TiNbB in Cmcm, #63, spin-orbit: if heavy by anisotropic Eliashberg theory in r2SCAN => superconducting transition temperature from anisotropic Eliashberg theory in r2SCAN, including any correction for spin-orbit coupling 9.8 K